Computed values

With r2SCAN, we obtain for Al$_9$Ga$_6$RuSc$_{16}$ (#139) a magnetic moment of 0.0 μB/atom.

Calculations on Al$_3$BiO$_6$ (#12) with r2SCAN+rVV10 yield a magnetic moment of 0.0 μB/atom.

Calculations on Li$_3$Ni$_2$Sc (#6) with r2SCAN yield a magnetic moment of 0.0 μB/atom.

Calculations on Mg$_2$NiSn (#216) with r2SCAN yield a magnetic moment of 0.0 μB/atom.

Calculations on BMn$_3$ (#86) with r2SCAN yield a magnetic moment of 0.0 μB/atom.

With PBEsol, we obtain for YCo2Cu (R-3m) a magnetic moment of 0.5 μB/atom.

With r2SCAN+U+rVV10, we obtain for CoO$_6$SnW (#2) a magnetic moment of 0.0 μB/atom.

With r2SCAN+rVV10, we obtain for Rh$_2$RuTe$_6$ (#61) a magnetic moment of 0.0 μB/atom.